Relaxed structures from a DFT study of Ti on Ga's site at the Ga core of the Lomer edge dislocation in GaAs (F-43m)

They can include metastable forms and reference structures, such as a clean host or a free molecule. Learned potentials proposed many of the starting structures, and made any amorphous part.

The defect in the dipole's cell (As280Ga279Ti, net moment 1 μB), relaxed in r2SCAN:
560
Lattice="19.9079 -20.1493 -2.0116 19.9108 20.1493 1.9971 0 0 16.0337" pbc="T T T"
Ga 19.95 -18.005 -0.007
As 22.044 -16.567 -0.008
As 18.072 -16.516 -0.008
Ga 20.441 -12.255 -0.008
Ga 24.432 -12.285 -0.009
Ga 16.545 -12.148 -0.006
Ga 12.63 -11.983 -0.005
As 26.507 -10.877 -0.009
As 18.532 -10.761 -0.007
As 22.454 -10.817 -0.009
As 10.614 -10.678 -0.004
As 14.638 -10.685 -0.006
Ga 8.649 -6.668 -0.003
Ga 12.609 -6.681 -0.005
Ga 16.507 -6.573 -0.006
Ga 20.378 -6.491 -0.008
Ga 24.38 -6.47 -0.01
Ga 28.468 -6.373 -0.011
Ga 32.584 -6.374 -0.012
As 10.635 -5.355 -0.004
As 6.739 -5.223 -0.003
As 14.514 -5.233 -0.005
As 18.372 -5.056 -0.007
As 22.321 -5.033 -0.009
As 26.356 -4.973 -0.01
As 34.698 -4.973 -0.012
As 30.526 -4.851 -0.011
Ga 9.407 -1.242 -0.004
Ga 11.857 -1.178 -0.003
Ti 15.37 -0.935 -0.011
Ga 5.569 -0.817 -0.001
Ga 19.619 -0.753 -0.008
Ga 1.549 -0.742 0
Ga 23.698 -0.699 -0.009
Ga 37.327 -0.699 -0.014
Ga 27.806 -0.62 -0.01
Ga 33.232 -0.621 -0.012
As 19.558 -19.406 1.997
Ga 18.291 -15.1 1.997
Ga 22.258 -15.144 1.996
As 20.328 -13.677 1.996
As 24.345 -13.737 1.996
As 16.474 -13.525 1.998
Ga 18.534 -9.369 1.999
Ga 22.459 -9.374 1.996
Ga 26.5 -9.388 1.995
Ga 30.525 -9.393 1.994
Ga 10.617 -9.336 2
Ga 14.629 -9.34 1.999
As 8.614 -8.013 2
As 12.627 -8.023 1.999
As 16.582 -7.943 1.998
As 20.476 -7.911 1.998
As 24.464 -7.929 1.995
As 28.511 -7.869 1.994
Ga 10.663 -4.01 1.991
Ga 6.865 -3.861 1.998
Ga 14.435 -3.873 2.01
Ga 18.205 -3.675 2.025
Ga 22.133 -3.6 1.994
Ga 26.218 -3.517 1.993
Ga 34.835 -3.518 1.992
Ga 30.525 -3.357 1.992
As 8.819 -2.512 2.001
As 12.496 -2.483 1.992
As 16.195 -2.254 2.003
As 5.141 -2.211 2.002
As 20.053 -2.154 1.994
As 24.055 -2.117 1.994
As 36.998 -2.118 1.99
As 28.22 -2.021 1.993
As 32.83 -2.023 1.992
Ga 8.177 1.92 2.008
Ga 12.955 1.998 2.035
Ga 4.055 2.099 2.004
Ga 17.136 2.064 1.966
Ga 21.167 2.141 1.991
Ga 25.115 2.204 1.995
Ga 35.921 2.204 1.99
Ga 28.784 2.68 1.994
Ga 32.253 2.678 1.992
As 10.575 3.161 2.021
As 6.236 3.473 2.003
As 14.965 3.482 2.007
As 19.06 3.562 1.986
As 23.05 3.63 1.994
As 26.76 3.929 1.994
As 34.277 3.928 1.991
As 30.52 4.275 1.993
Ga 8.596 7.732 2.003
Ga 12.629 7.729 2.002
Ga 16.708 7.868 1.997
Ga 20.699 7.896 1.995
Ga 24.596 8.007 1.995
Ga 28.509 8.168 1.994
As 10.614 9.254 2.001
As 14.63 9.271 1.999
As 18.688 9.338 1.997
As 22.608 9.393 1.995
As 26.504 9.471 1.995
Ga 24.653 13.586 1.995
Ga 16.77 13.683 1.999
Ga 20.782 13.676 1.997
As 18.831 15.124 1.997
As 22.797 15.115 1.996
Ga 19.952 -18.006 4.001
As 22.046 -16.568 4
As 18.074 -16.516 4.001
Ga 20.441 -12.255 4.001
Ga 24.433 -12.284 4.001
Ga 16.544 -12.148 4.003
Ga 12.629 -11.983 4.003
As 26.507 -10.876 4.001
As 18.532 -10.762 4.003
As 22.454 -10.817 4.001
As 10.614 -10.678 4.004
As 14.638 -10.685 4.003
Ga 8.648 -6.665 4
Ga 12.6 -6.684 4.004
Ga 16.503 -6.58 4.006
Ga 20.383 -6.498 4.009
Ga 24.378 -6.467 3.998
Ga 28.467 -6.372 3.998
Ga 32.584 -6.373 3.996
As 10.632 -5.349 3.997
As 6.737 -5.221 4.004
As 14.508 -5.24 4.009
As 18.374 -5.072 4.022
As 22.319 -5.031 4
As 26.355 -4.972 3.998
As 34.698 -4.973 3.996
As 30.526 -4.85 3.997
Ga 9.414 -1.233 4.004
Ga 11.849 -1.227 4.004
Ga 5.563 -0.82 4.008
Ga 15.683 -0.834 3.993
Ga 1.547 -0.742 4.008
Ga 19.685 -0.748 3.997
Ga 23.719 -0.698 3.998
Ga 37.327 -0.699 3.995
Ga 27.812 -0.621 3.998
Ga 33.233 -0.62 3.996
As 7.76 0.531 4.008
As 13.48 0.553 3.989
As 3.684 0.694 4.008
As 17.549 0.693 3.995
As 21.576 0.744 3.998
As 25.615 0.816 3.999
As 35.43 0.816 3.994
As 29.277 1.342 3.998
As 31.765 1.341 3.996
Ga 10.599 4.67 4.024
Ga 6.401 4.914 4.009
Ga 14.826 4.922 4.005
Ga 18.87 4.995 3.991
Ga 22.843 5.049 3.998
Ga 26.674 5.303 3.998
Ga 34.369 5.301 3.996
Ga 30.522 5.575 3.997
As 8.569 6.235 4.012
As 12.646 6.229 4.009
As 16.792 6.418 4.003
As 20.802 6.467 3.996
As 24.659 6.628 3.998
As 28.512 6.833 3.998
As 32.533 6.832 3.996
Ga 14.644 10.761 4.003
Ga 18.691 10.784 4.001
Ga 22.615 10.788 3.999
Ga 26.521 10.819 3.998
As 16.682 12.223 4.003
As 24.568 12.217 3.999
As 12.632 12.28 4.004
As 20.676 12.252 4.001
Ga 22.997 16.527 4
Ga 19.021 16.555 4.002
As 21.106 18.002 4.001
As 19.558 -19.406 6.005
Ga 18.291 -15.101 6.005
Ga 22.26 -15.145 6.004
As 20.329 -13.679 6.004
As 24.349 -13.74 6.003
As 16.475 -13.526 6.007
Ga 18.532 -9.37 6.007
Ga 22.459 -9.375 6.007
Ga 26.497 -9.385 6.003
Ga 30.525 -9.392 6.001
Ga 10.615 -9.336 6.009
Ga 14.626 -9.341 6.008
As 8.613 -8.01 6.006
As 12.624 -8.023 6.009
As 16.579 -7.945 6.01
As 20.476 -7.914 6.012
As 24.461 -7.927 6.003
As 28.51 -7.868 6.002
Ga 10.625 -4.025 6.008
Ga 6.853 -3.86 6.009
Ga 14.389 -3.871 6.008
Ga 18.163 -3.631 6.004
Ga 22.127 -3.598 6.003
Ga 26.217 -3.517 6.002
Ga 34.833 -3.518 6
Ga 30.524 -3.357 6.001
As 8.8 -2.508 6.006
As 12.45 -2.509 6.007
As 5.128 -2.212 6.011
As 16.108 -2.219 6.006
As 20.046 -2.15 6.004
As 24.053 -2.117 6.003
As 36.996 -2.117 5.999
As 28.219 -2.022 6.002
As 32.829 -2.023 6
Ga 8.191 1.916 6.011
Ga 13.055 1.916 6.005
Ga 4.058 2.098 6.012
Ga 17.174 2.094 6.002
Ga 21.186 2.144 6.003
Ga 25.124 2.204 6.004
Ga 35.923 2.204 5.999
Ga 28.788 2.68 6.002
Ga 32.256 2.678 6
As 10.615 3.119 6.009
As 6.244 3.468 6.011
As 14.992 3.475 6.007
As 19.091 3.581 6.003
As 23.063 3.636 6.004
As 26.765 3.931 6.002
As 34.279 3.928 6
As 30.523 4.275 6.001
Ga 8.595 7.734 6.015
Ga 12.633 7.73 6.011
Ga 16.712 7.87 6.007
Ga 20.699 7.894 6.002
Ga 24.596 8.007 6.002
Ga 28.509 8.168 6.002
As 10.615 9.253 6.011
As 14.632 9.272 6.008
As 18.691 9.339 6.006
As 22.608 9.392 6.002
As 26.504 9.472 6.002
Ga 24.653 13.587 6.002
Ga 16.77 13.684 6.007
Ga 20.782 13.676 6.005
As 18.831 15.124 6.006
As 22.796 15.114 6.004
Ga 19.952 -18.006 8.01
As 22.046 -16.568 8.009
As 18.074 -16.517 8.009
Ga 20.441 -12.257 8.009
Ga 24.435 -12.287 8.007
Ga 16.543 -12.15 8.011
Ga 12.627 -11.984 8.012
As 26.507 -10.876 8.004
As 18.532 -10.764 8.01
As 22.456 -10.822 8.007
As 10.613 -10.678 8.013
As 14.636 -10.687 8.011
Ga 8.64 -6.672 8.014
Ga 12.598 -6.679 8.012
Ga 16.499 -6.571 8.011
Ga 20.369 -6.48 8.009
Ga 24.375 -6.467 8.007
Ga 28.466 -6.372 8.006
Ga 32.583 -6.373 8.005
As 10.621 -5.358 8.013
As 6.734 -5.221 8.014
As 14.505 -5.231 8.012
As 18.354 -5.042 8.009
As 22.316 -5.029 8.008
As 26.353 -4.972 8.006
As 34.697 -4.973 8.005
As 30.525 -4.85 8.005
Ga 9.406 -1.236 8.013
Ga 11.841 -1.235 8.013
Ga 5.561 -0.82 8.015
Ga 15.676 -0.822 8.009
Ga 1.546 -0.742 8.016
Ga 19.687 -0.745 8.009
Ga 23.722 -0.699 8.008
Ga 37.326 -0.699 8.003
Ga 27.814 -0.621 8.006
Ga 33.233 -0.621 8.005
As 7.758 0.533 8.014
As 13.483 0.536 8.011
As 3.683 0.694 8.016
As 17.552 0.694 8.009
As 21.581 0.744 8.009
As 25.617 0.816 8.008
As 35.43 0.816 8.003
As 29.278 1.342 8.006
As 31.766 1.342 8.005
Ga 10.617 4.643 8.013
Ga 6.406 4.912 8.014
Ga 14.831 4.916 8.011
Ga 18.88 5.005 8.01
Ga 22.848 5.053 8.009
Ga 26.676 5.304 8.007
Ga 34.37 5.301 8.004
Ga 30.523 5.575 8.005
As 8.581 6.223 8.013
As 12.652 6.222 8.012
As 16.795 6.417 8.011
As 20.81 6.474 8.01
As 24.663 6.631 8.008
As 28.513 6.834 8.006
As 32.533 6.832 8.005
Ga 14.645 10.762 8.012
Ga 18.693 10.785 8.01
Ga 22.614 10.787 8.008
Ga 26.521 10.82 8.005
As 16.683 12.224 8.011
As 24.567 12.217 8.007
As 12.632 12.281 8.012
As 20.676 12.252 8.009
Ga 22.989 16.526 8.009
Ga 19.018 16.555 8.01
As 21.1 18.002 8.009
As 19.558 -19.406 10.014
Ga 18.29 -15.101 10.014
Ga 22.258 -15.145 10.013
As 20.328 -13.679 10.013
As 24.346 -13.738 10.011
As 16.474 -13.526 10.015
Ga 18.532 -9.37 10.013
Ga 22.46 -9.375 10.008
Ga 26.499 -9.388 10.01
Ga 30.524 -9.393 10.008
Ga 10.615 -9.335 10.017
Ga 14.626 -9.341 10.014
As 8.614 -8.009 10.022
As 12.624 -8.023 10.015
As 16.579 -7.945 10.012
As 20.476 -7.914 10.006
As 24.463 -7.928 10.01
As 28.51 -7.869 10.01
Ga 10.625 -4.025 10.018
Ga 6.854 -3.86 10.018
Ga 14.389 -3.871 10.015
Ga 18.163 -3.631 10.014
Ga 22.127 -3.598 10.013
Ga 26.217 -3.517 10.011
Ga 34.833 -3.518 10.009
Ga 30.524 -3.358 10.01
As 8.8 -2.508 10.019
As 12.45 -2.509 10.019
As 5.128 -2.212 10.019
As 16.109 -2.219 10.013
As 20.046 -2.15 10.014
As 24.053 -2.118 10.013
As 36.996 -2.117 10.007
As 28.22 -2.022 10.011
As 32.829 -2.023 10.009
Ga 8.191 1.916 10.017
Ga 13.055 1.916 10.017
Ga 4.058 2.098 10.02
Ga 17.174 2.094 10.017
Ga 21.186 2.144 10.014
Ga 25.124 2.204 10.013
Ga 35.923 2.203 10.007
Ga 28.789 2.681 10.01
Ga 32.256 2.678 10.01
As 10.616 3.119 10.016
As 6.244 3.468 10.018
As 14.992 3.476 10.015
As 19.091 3.581 10.016
As 23.063 3.636 10.014
As 26.765 3.931 10.011
As 34.279 3.928 10.009
As 30.523 4.276 10.01
Ga 8.596 7.734 10.012
Ga 12.633 7.73 10.014
Ga 16.712 7.87 10.015
Ga 20.7 7.895 10.017
Ga 24.598 8.009 10.013
Ga 28.508 8.168 10.011
As 10.616 9.253 10.015
As 14.632 9.273 10.015
As 18.691 9.34 10.015
As 22.609 9.394 10.014
As 26.505 9.475 10.012
Ga 24.65 13.587 10.011
Ga 16.769 13.683 10.016
Ga 20.78 13.675 10.014
As 18.829 15.124 10.014
As 22.793 15.113 10.013
Ga 19.95 -18.006 12.018
As 22.044 -16.568 12.017
As 18.072 -16.516 12.018
Ga 20.441 -12.255 12.017
Ga 24.432 -12.285 12.015
Ga 16.544 -12.148 12.019
Ga 12.629 -11.983 12.02
As 26.507 -10.877 12.014
As 18.532 -10.762 12.018
As 22.454 -10.817 12.015
As 10.614 -10.678 12.021
As 14.637 -10.685 12.019
Ga 8.648 -6.664 12.028
Ga 12.6 -6.683 12.02
Ga 16.503 -6.58 12.016
Ga 20.384 -6.498 12.008
Ga 24.379 -6.468 12.015
Ga 28.468 -6.373 12.014
Ga 32.584 -6.373 12.013
As 10.633 -5.348 12.03
As 6.738 -5.22 12.024
As 14.509 -5.24 12.014
As 18.374 -5.072 11.997
As 22.32 -5.031 12.016
As 26.355 -4.973 12.015
As 34.697 -4.973 12.013
As 30.526 -4.851 12.014
Ga 9.415 -1.233 12.022
Ga 11.85 -1.226 12.022
Ga 5.564 -0.82 12.023
Ga 15.683 -0.833 12.026
Ga 1.547 -0.742 12.025
Ga 19.685 -0.748 12.021
Ga 23.719 -0.698 12.017
Ga 37.327 -0.699 12.012
Ga 27.812 -0.621 12.015
Ga 33.233 -0.621 12.013
As 7.76 0.531 12.021
As 13.481 0.553 12.033
As 3.684 0.694 12.025
As 17.549 0.693 12.024
As 21.576 0.744 12.019
As 25.615 0.816 12.017
As 35.43 0.816 12.011
As 29.277 1.343 12.014
As 31.765 1.341 12.014
Ga 10.599 4.67 12.002
Ga 6.401 4.913 12.02
Ga 14.826 4.922 12.018
Ga 18.871 4.995 12.028
Ga 22.844 5.05 12.02
Ga 26.674 5.303 12.016
Ga 34.369 5.3 12.013
Ga 30.521 5.575 12.014
As 8.569 6.235 12.014
As 12.647 6.229 12.016
As 16.793 6.418 12.018
As 20.803 6.468 12.022
As 24.66 6.629 12.017
As 28.511 6.834 12.015
As 32.532 6.832 12.014
Ga 14.644 10.761 12.02
Ga 18.691 10.784 12.02
Ga 22.615 10.79 12.018
Ga 26.522 10.821 12.018
As 16.682 12.223 12.02
As 24.568 12.219 12.017
As 12.632 12.28 12.02
As 20.675 12.252 12.019
Ga 22.989 16.526 12.017
Ga 19.018 16.555 12.019
As 21.1 18.002 12.018
As 19.559 -19.407 14.022
Ga 18.29 -15.1 14.022
Ga 22.257 -15.144 14.021
As 20.327 -13.677 14.021
As 24.344 -13.737 14.02
As 16.474 -13.525 14.023
Ga 18.533 -9.369 14.022
Ga 22.459 -9.374 14.02
Ga 26.499 -9.389 14.019
Ga 30.524 -9.394 14.018
Ga 10.617 -9.336 14.026
Ga 14.629 -9.34 14.023
As 8.614 -8.013 14.028
As 12.627 -8.023 14.025
As 16.582 -7.943 14.024
As 20.476 -7.911 14.02
As 24.463 -7.929 14.019
As 28.511 -7.87 14.019
Ga 10.664 -4.009 14.036
Ga 6.866 -3.861 14.029
Ga 14.435 -3.873 14.014
Ga 18.207 -3.677 13.994
Ga 22.134 -3.6 14.022
Ga 26.218 -3.517 14.02
Ga 34.835 -3.518 14.017
Ga 30.525 -3.357 14.019
As 8.821 -2.512 14.025
As 12.497 -2.482 14.036
As 16.198 -2.255 14.013
As 5.141 -2.211 14.029
As 20.054 -2.154 14.024
As 24.055 -2.117 14.021
As 36.998 -2.117 14.016
As 28.22 -2.021 14.02
As 32.83 -2.023 14.017
Ga 8.177 1.919 14.021
Ga 12.955 1.998 13.987
Ga 4.055 2.099 14.028
Ga 21.167 2.141 14.026
Ga 25.115 2.204 14.021
Ga 35.921 2.204 14.016
Ga 28.784 2.68 14.018
Ga 32.253 2.678 14.018
As 10.575 3.162 14.004
As 6.237 3.472 14.026
As 14.965 3.482 14.016
As 19.061 3.563 14.032
As 23.05 3.631 14.024
As 26.76 3.929 14.02
As 34.277 3.927 14.018
As 30.519 4.275 14.018
Ga 8.596 7.732 14.024
Ga 12.629 7.729 14.022
Ga 16.708 7.868 14.025
Ga 20.699 7.896 14.023
Ga 24.596 8.008 14.021
Ga 28.509 8.168 14.019
As 10.614 9.254 14.024
As 14.63 9.271 14.024
As 18.688 9.338 14.024
As 22.608 9.394 14.021
As 26.504 9.472 14.021
Ga 24.653 13.588 14.022
Ga 16.77 13.683 14.024
Ga 20.781 13.676 14.023
As 18.83 15.124 14.023
As 22.796 15.114 14.022
Ga 17.137 2.064 14.053
As 7.769 0.537 16.032
As 17.396 0.583 16.025
As 3.687 0.695 16.033
As 13.364 0.727 16.028
As 21.534 0.73 16.025
As 25.6 0.814 16.025
As 35.43 0.815 16.02
As 29.273 1.343 16.023
As 31.762 1.34 16.022
Ga 10.604 4.665 16.03
Ga 6.4 4.914 16.031
Ga 14.816 4.914 16.028
Ga 18.87 5.001 16.026
Ga 22.842 5.051 16.026
Ga 26.673 5.303 16.024
Ga 34.369 5.301 16.021
Ga 30.521 5.575 16.022
As 8.571 6.231 16.03
As 12.644 6.229 16.029
As 16.786 6.413 16.028
As 20.803 6.47 16.026
As 24.659 6.628 16.024
As 28.511 6.833 16.023
As 32.532 6.832 16.021
Ga 14.643 10.76 16.029
Ga 18.691 10.784 16.028
Ga 22.615 10.789 16.025
Ga 26.521 10.819 16.025
As 16.682 12.223 16.028
As 24.568 12.217 16.025
As 12.632 12.279 16.029
As 20.676 12.252 16.027
Ga 22.998 16.527 16.026
Ga 19.021 16.555 16.027
As 21.106 18.002 16.026
